First-principles data

Crystal; Space group; Theory; Shear modulus [GPa]; Young's modulus [GPa]; Poisson ratio; Density [g/cm³]; Hydrostatic bulk modulus [GPa]; Universal anisotropy index
Na₃LiP₂O₇; C222₁; r2SCAN meta-GGA; 28.7; 73.1; 0.27; 2.72; 53.1; 0.50